ScIn2CrS6 in R3 was studied in r²SCAN, where its valence-band separation Ev1 − Ev2 within the VBM spin channel equals 0.00 eV.
Zr3Ni4Bi2Sb2 in I-42m was studied in r²SCAN, where its energy above the hull (EAH) equals 0.0 meV per atom, its cohesive energy per atom equals 4.72 eV/atom, its volumetric mass density equals 8.50 g cm⁻³ and its SOC-corrected formation energy equals -0.574 eV/atom.
InGeTaO6 in P-31c was studied in r²SCAN, where its shear modulus G equals 85.4 GPa, its modulus of elasticity in tension equals 222 GPa, its negative ratio of transverse to axial strain equals 0.30, its volumetric mass density equals 7.55 g cm⁻³, its bulk modulus B equals 180 GPa and its elastic anisotropy index Aᵁ equals 0.23.
Within r2SCAN+rVV10, Lu2PbAt2 in P-3m1 is found to have an electron DOS effective mass of 1.2 m_e, an electron effective density of states (Nc) at 300 K of 3.1e+19 cm⁻³, an energy separation to the next conduction band of 1.71 eV, a hole effective mass of 0.64 m_e, a m*_DOS,h of 1.4 m_e and a 300 K effective density of valence-band states NV of 4e+19 cm⁻³.
Within r2SCAN+rVV10, CsRb2InCl6 in P21/c is found to have a mean Bader charge on cesium atoms of 0.87 e, a mean Bader charge on rubidium atoms of 0.87 e, a mean Bader charge on indium atoms of 1.76 e and a mean Bader charge on chlorine atoms of -0.73 e.
C10H8N2O4Zn in P-1 was studied in r2SCAN+rVV10, where its C44 equals 9.8 GPa, its C55 equals 11.2 GPa, its C66 equals 6.1 GPa, its C14 equals 0.0 GPa, its C15 equals 4.8 GPa and its C16 equals -0.1 GPa.
Within r²SCAN, Ti2TaPt5 in Ibam is found to have a formation energy from the elements of -0.92 eV/atom.
Within r²SCAN, Ti5Si3B in P63/mcm is found to have a mean interband ε″ (800–2500 nm) of 27.